DFT results

tetragonal GeP; r2SCAN, from the Fermi surface; mean plasma frequency 8.21 eV
ordered Rb0.75K0.25BiO3 (P4/mmm, #123); r2SCAN, from the Fermi surface; mean plasma frequency 2.49 eV
CdIn (P63/mmc); r2SCAN+rVV10, from the Fermi surface; mean plasma frequency 7.72 eV
Bi3In5 (I4/mcm, #140); r2SCAN+rVV10, from the Fermi surface; mean plasma frequency 4.13 eV
CuYCa2 (Cmcm, #63); r2SCAN, from the Fermi surface; mean plasma frequency 3.18 eV
PtAu4 (I4/m); r2SCAN, from the Fermi surface; mean plasma frequency 7.22 eV
Mo2I (P-3m1); r2SCAN, from the Fermi surface; mean plasma frequency 6.67 eV
Ti7Pd9Sb9 (C2); PBEsol, from the Fermi surface; mean plasma frequency 0.96 eV
Y4SbTe3 (P-3m1, #164); r2SCAN, from the Fermi surface; mean plasma frequency 2.90 eV
Ru6ThY2 (C2/c, #15); r2SCAN, from the Fermi surface; mean plasma frequency 3.21 eV
Y2CaS3 (P6_3/mmc, #194); r2SCAN, from the Fermi surface; mean plasma frequency 3.63 eV
SnAg4 (I4/m, #87); r2SCAN+rVV10, from the Fermi surface; mean plasma frequency 6.74 eV
Sc3SiN2 (P6_3/mmc, #194); r2SCAN, from the Fermi surface; mean plasma frequency 3.58 eV
RuAs (Pnma, #62); r2SCAN, from the Fermi surface; mean plasma frequency 1.90 eV
Ag4Au3Zn (P4/mmm); r2SCAN, from the Fermi surface; mean plasma frequency 7.52 eV
Ca2Ni (Pnma); r2SCAN, from the Fermi surface; mean plasma frequency 2.68 eV
Ga2Pt2Ge (P-3m1, #164); r2SCAN, from the Fermi surface; mean plasma frequency 5.33 eV
Y3Se4 (Pm-3m); r2SCAN+rVV10, from the Fermi surface; mean plasma frequency 3.73 eV
GaAl2C (R-3m); r2SCAN, from the Fermi surface; mean plasma frequency 5.05 eV
Bi3Zr5S (P6_3/mcm, #193); r2SCAN, from the Fermi surface; mean plasma frequency 2.75 eV
Mg7Si2B10 (Pmn2_1, #31); r2SCAN, from the Fermi surface; mean plasma frequency 3.97 eV
LuC (Fm-3m); r2SCAN, from the Fermi surface; mean plasma frequency 7.16 eV
ScLuTe2 (P-3m1, #164); r2SCAN, from the Fermi surface; mean plasma frequency 3.21 eV
ordered BiTe0.5Se0.5 (R-3m, #166); r2SCAN+rVV10, from the Fermi surface; mean plasma frequency 7.49 eV
CsSn2Cl6 (Fm-3m); r2SCAN+rVV10, from the Fermi surface; mean plasma frequency 2.83 eV
ReWTa2 (P4/mmm, #123); r2SCAN, from the Fermi surface; mean plasma frequency 6.22 eV
KMoS (P63/m); r2SCAN, from the Fermi surface; mean plasma frequency 2.09 eV
Ir3Si4 (Pnma, #62); r2SCAN, from the Fermi surface; mean plasma frequency 3.38 eV
V5TiN3 (Cm, #8); r2SCAN, from the Fermi surface; mean plasma frequency 3.37 eV
Zn3Ag (P-6m2, #187); r2SCAN, from the Fermi surface; mean plasma frequency 7.97 eV
ordered Hf0.75Zr0.25N (P6_3/mmc, #194); r2SCAN, from the Fermi surface; mean plasma frequency 3.95 eV
Ta3C2S2 (R-3m, #166); r2SCAN, from the Fermi surface; mean plasma frequency 3.01 eV